* CuNiSrSi in #187: DFT (r2SCAN) wavelength (dip in reflectance) 530 nm, reflectance (dip in reflectance) 45 %